First-principles data

We ran rVV10 on MoPt₂S₆ (C2/m) and found that its formation energy per atom is -0.44 eV per atom.
When A15 vanadium-gallium is calculated with mBEEF, the formation energy per atom is -0.23 eV per atom.
When lead hafnium oxide (R3m) is calculated with WC, the formation energy per atom is -2.62 eV per atom.
We ran rVV10 on AuSbS₃ (Cmc2₁) and found that its formation energy per atom is -0.22 eV per atom.